DFT results

| compound | space group | case | functional | remark | isotropic aggregate VS [km s⁻¹] | θD from the mean sound velocity [K] |
|---|---|---|---|---|---|---|
| In4AlP3As2 | I-4m2 | - | DFT-PBEsol | - | 2.604 | 294.1 |
| Ni3Co4Ir | P3m1, no. 156 | - | DFT-r2SCAN | - | 3.116 | 460.9 |
| Zn4TeSSe2 | Cm, no. 8 | - | PET-OMat-S (machine-learned potential) | - | 2.261 | 259.9 |
| PtTiSi | P63mc, no. 186 | - | DFT-r2SCAN | - | 2.795 | 374.2 |
| Co5WCr2 | Cmmm, no. 65 | - | DFT-r2SCAN | doubtful | 3.071 | 448.6 |
| Zr2PbBaO6 | Amm2, no. 38 | - | DFT-PBEsol | - | 3.174 | 431.7 |
| ZnPt6Nb | Cmmm, no. 65 | - | PET-OMat-S (machine-learned potential) | - | 2.198 | 293.6 |
| Na2BrI | R-3m, no. 166 | - | DFT-PBEsol | - | 1.718 | 184.8 |
| CuNiCoW | Pmmm, no. 47 | - | DFT-r2SCAN | - | 1.923 | 283.9 |
| TaRuCu3Pt | Cc | - | PET-MAD-S 1.6 (machine-learned potential) | - | 2.518 | 353.2 |
| PtAg3 | P63/mmc | started as Cmcm | SOGGA | - | 1.663 | 215.5 |
| Sr4PdCuZn2 | P-62m | - | PET-OMat-S (machine-learned potential) | - | 2.006 | 205.1 |